{"compound": "interstitial Pt in amorphous Pd80Si20", "system": "relaxed from the largest voids, mean over sites", "method": "r2SCAN", "remark": "not checked against measurements; a learned potential made the glass; some hops end in hardly any well", "saddle-point energy of the lowest-barrier hop relative to bulk Pt [eV]": 1.31}